compound & symmetry & system & method & remark & result \\
\hline
gas-phase reaction AlMe3(SMe2) → AlMe3 + Me2S & - & - & CCSD(T)//PBE0-D3(BJ) & - & DH_298 (bond dissociation enthalpy) 71.6 kJ/mol \\
surface reaction HCHO_ads → CH2_ads + O_ads on single-crystal Pt(111) & - & - & harmonic transition-state theory on rev-vdW-DF2 & this method missed its lab check on barriers & log10 of the forward rate constant in s⁻¹ at 200 °C -2.0; log10 of the forward rate constant in s⁻¹ at 300 °C 0.7; log10 of the forward rate constant in s⁻¹ at 400 °C 2.6; log10 kb (s⁻¹ per site, unit coverages) at 300 °C 2.0; log10 of the reactive sticking coefficient at 300 °C -11.1 \\
an isolated pair of neutral Ti and Tc atoms & - & lowest electronic state found, head-on collision, by centre-of-mass energy & scalar-relativistic r²SCAN & not checked against measurements; r2SCAN's free Ti atom has a configuration that isn't the lowest in CCSD(T); r2SCAN's free Tc atom has a configuration that isn't the lowest in CCSD(T) & distance of closest approach at 1 eV 1.486 angstrom; distance of closest approach at 3 eV 1.444 angstrom; distance of closest approach at 10 eV 1.346 angstrom; distance of closest approach at 30 eV 1.201 angstrom; distance of closest approach at 100 eV 0.995 angstrom \\
unpassivated Si(100) reconstructed into asymmetric dimers with p(2×2) periodicity & - & band of the antisymmetric C-H stretch of CH3 bonded to Si (6 modes per cell) at the reacting site after the step SiMe3Cl → SiMe3* + Cl*, lateral cell size 1.2 nm² & rev-vdW-DF2 & the product may have lower forms & intensity-weighted centroid of the harmonic frequencies 2995 1/cm \\
two-atom system of uncharged Te and Xe in free space & - & lowest electronic state found, relative to the separated-atom limit & scalar-relativistic CCSD(T) & not checked against measurements & pair interaction energy at an interatomic distance of 0.8 Å 810.8 eV; pair interaction energy at an interatomic distance of 0.9 Å 520.6 eV; pair interaction energy at an interatomic distance of 1 Å 337.6 eV; pair interaction energy at an interatomic distance of 1.1 Å 224.9 eV; pair interaction energy at an interatomic distance of 1.2 Å 153.9 eV; pair interaction energy at an interatomic distance of 1.3 Å 107.4 eV \\
aqueous-phase scission of the yttrium–oxygen bond in Y(OH)F(H2O)-OY(OH)2(H2O) (a molecular model for Y2O3) by the HF2⁻ ion & - & 3 additional explicit waters, etchant concentration 1 mol/L, via initial coordination of the entering group to the metal & ωB97M-V/SMD//B3LYP-D4 & this method missed its lab check; includes the metal's uptake of water; the metal may hold too few waters; forms with a further bridge, which can be much lower, were left out & ΔG of the reactant complex vs. separated reactants (25 °C) -90.6 kJ/mol; Gibbs free energy of the first transition state (Y-F bond formation) relative to the separated reactants at 25 °C -74.2 kJ/mol; ΔG(INT1) at 25 °C relative to separated reactants (scissile bond intact, incoming non-water ligand coordinated to the metal) -119.5 kJ/mol; free energy of the second transition state (formation of the Y–F bond) relative to the isolated reactants at 25 °C -82.1 kJ/mol; ΔG of the second intermediate vs. separated reactants (bond intact, new ligand other than H2O on the metal, 25 °C) -132.7 kJ/mol; relative Gibbs energy of the post-reaction complex (25 °C, separated reactants as zero) -93.1 kJ/mol \\
InN & #186 & helium interstitial at the I2 intrinsic stacking fault on the (0001) plane, in the q = 0 charge state & r²SCAN & - & helium Bader net charge at the most energetically favourable site within the fault -0.08 e; nearest-neighbour distance of He at the lowest-energy site in the fault 2.211 angstrom; Bader charge on He in the bulk-like region far from the fault -0.07 e; shortest interatomic distance to He at a site far from the fault 2.355 angstrom; ΔV_rel at a site remote from the fault plane 2.9 Å³ \\
clean Si(001) 2×1 & - & reaction Si2H6(g) → Si2H5* + H* (dissociative adsorption; Si2H5 goes to the C atom and H to the Si atom) at the two atoms of one dimer (bare Si and bare C), 2.36 nm² slab cell & transition-state theory on rev-vdW-DF2//r²SCAN+rVV10 & r2SCAN+rVV10 missed its lab check on barriers & log10 of the rate constant in s⁻¹ from the adsorbed state at 800 °C 11.6; log10 of the rate constant in s⁻¹ from the adsorbed state at 1000 °C 11.7 \\